Simulation summary

amorphous Ti₀.₃₃(Si,Ge)0.67 contact to Si₀.₅Ge₀.₅ with Si replaced by Sb at film site 12 (sample 1, neighbouring atoms 5 Ti, 1 Ge and 1 Si) by r2SCAN (VASP, relaxed) -> segregation energy from the bulk -1.23 eV, shift of the electron barrier -0.00971 eV, volume added by the dopant 5.92 Å³
a-Ti₀.₅₀Si₀.₅₀/Si (contact sample 12, dopant: Se_Si, plane 1, site 1, NN: 4 Si) by PET-MAD (a learned potential, unrelaxed) -> segregation energy from the bulk -1.05 eV
a-Ti₀.₃₃Si₀.₆₇/Si (contact sample 3, dopant: In_Si, plane 2, site 4, NN: 4 Si) by r2SCAN (VASP, relaxed, force limit: 0.01, spin orbit: False) -> segregation energy from the bulk -1.05 eV, shift of the electron barrier 0.310 eV, volume added by the dopant 4.15 Å³
Ga in a void of the film (site 1, with 4 Ge as neighbours) at a contact of amorphous Ti0.50Ge0.50 on Ge, sample 4 by r2SCAN (VASP, relaxed) -> segregation energy from the bulk 0.53 eV, shift of the electron barrier -0.142 eV, volume added by the dopant 3.17 Å³
a-Ti₀.₅₀Si₀.₅₀/Si (contact sample 23, dopant: B_Si, plane 5, site 1, NN: 4 Si) by r2SCAN (VASP, relaxed) -> segregation energy from the bulk -0.313 eV, shift of the electron barrier 0.866 eV, volume added by the dopant -11.3 Å³
Sn for Ge in plane 4 (site 5, with 1 Ge and 3 Si as neighbours) at a contact of amorphous Ti0.50(Si,Ge)0.50 on Si0.5Ge0.5, wide sample 3 by HSE06 + spin-orbit coupling -> segregation energy from the bulk 0.0422 eV, shift of the electron barrier -0.0109 eV
a-Ti₀.₅₀Ge₀.₅₀/Ge (contact sample 2, dopant: As_Ge, plane 3, site 1, NN: 4 Ge) by r2SCAN (our DFT code, on VASP's structure) -> segregation energy from the bulk -0.472 eV, shift of the electron barrier -0.374 eV
P_Si at the a-Ti₀.₅₀(Si,Ge)0.50/Si₀.₅Ge₀.₅ interface (wide sample 3, layer 5, site 3, nearest neighbors: 1 Ge, 3 Si) by HSE06 (VASP, unrelaxed) -> segregation energy from the bulk -0.796 eV, shift of the electron barrier -0.490 eV
S for Ge in the film (site 2, with 2 Ti, 2 Ge and 2 Si as neighbours) at a contact of amorphous Ti0.50(Si,Ge)0.50 on Si0.5Ge0.5, sample 20 by r2SCAN (VASP, relaxed) -> segregation energy from the bulk -2.24 eV, shift of the electron barrier 0.0845 eV, volume added by the dopant 2.80 Å³
a-Ni₀.₅₀Si₀.₅₀/Si (contact sample 1, dopant: B_Si, plane 3, site 3, NN: 4 Si) by r2SCAN (VASP, relaxed) -> segregation energy from the bulk -0.277 eV, shift of the electron barrier 0.360 eV, volume added by the dopant -10.0 Å³
a-Mo₀.₃₃Si₀.₆₇/Si (contact sample 3, dopant: Sb_Si, plane 5, site 1, NN: 4 Si) by r2SCAN (VASP, relaxed, force limit: 0.01, spin orbit: False) -> segregation energy from the bulk -0.458 eV, shift of the electron barrier -1.22 eV, volume added by the dopant 8.52 Å³
Se_Si at the a-Ti₀.₅₀(Si,Ge)0.50/Si₀.₅Ge₀.₅ interface (wide sample 3, layer 3, site 3, nearest neighbors: 1 Ge, 3 Si) by r2SCAN (VASP, relaxed, force limit: 0.01) -> segregation energy from the bulk -1.24 eV, shift of the electron barrier -0.265 eV, volume added by the dopant 5.26 Å³